With rev-vdW-DF2, we obtain for the band of the Se-H stretch of SeH bonded to Si (one mode per cell) at the reacting site after the step H2Se(g) → SeH* + H* (at the two atoms of one dimer (bare Si and bare Si)) on otherwise Cl-covered Si(001)-2×1 (2.4 nm² cell) (remark: the product may have lower forms) a mean bond distance of the stretching bonds of 1.491 Å.